aqueous [Bi(C2H7O7P2)(H2O)7]²⁺ ion, dodecahedral, singlet, ligand bound by 1 phosphoryl O, protonated at alcohol O and phosphoryl O ×3; ligand, in any protonation state: 1-hydroxyethane-1,1-diphosphonate | B3LYP-D4/C-PCM with no outer waters | O-H bond length of the most positive H: 0.975 Å | zero-point energy: 763.0 kJ/mol | coordination number of Bi: 8
4H-SiC, missing carbon atom complexed with a silicon-on-carbon antisite, 4H polytype, charge +1, C1 symmetry | r²SCAN | mean distance from Si to 4 Si neighbours (for the defect's Si): 2.182 Å | net spin moment: 1 μB